Simulation summary

- KTh2AsSe3 (Cc): HSE06 computed band gap 1.7 eV
- In2NaRbTe4 (#124): HSE06 computed band gap 1.6 eV
- CaThBr6 (Pmma): HSE06 computed band gap 3.3 eV
- strontium nitride fluoride (#227): HSEsol computed band gap 2.5 eV
- Bi2Tl8O7 (#3), treated as non-magnetic: r2SCAN computed band gap 1.0 eV
- AcLiCs2Br6 (#225): DD-RSH-CAM with spin-orbit coupling computed band gap 7.2 eV
- ZrHfI6 (#157): HSE06 computed band gap 0.7 eV
- InZn2AgTe4 (#121): HSE06 computed band gap 1.5 eV
- CdMg2As2 (#8): r²SCAN+rVV10 computed band gap 0.6 eV
- TiFeSr2O6 (#123): r²SCAN+U computed band gap 0.2 eV
- AlLi2NaF6 (#146), start: r²SCAN: GW (G0W0 from r²SCAN) computed band gap 13.4 eV
- Cu2Zn2Ga3P5 (I-4m2): HSE06 computed band gap 0.4 eV